Computed values

SCAN predicts that BaSrNb2O6 (P4/mmm) (remark: doubtful: it includes the strain energy of another functional's geometry) has an energy of mixing from SrNbO3 and BaNbO3 in the P4/mbm structure of 1.937 meV/atom.